{"formula": "Ca4Zn3Sn", "sg": "R-3m", "case": "(10-10) surface, 4.5 Å film", "xc": "r²SCAN", "specific surface energy [J m⁻²]": 0.8}
{"formula": "Y₃As₂Bi", "sg": "P3̄m1", "case": "(101̄0)-oriented surface, 3.6 Å film", "xc": "r²SCAN", "calculated bandgap energy [eV]": 0.0}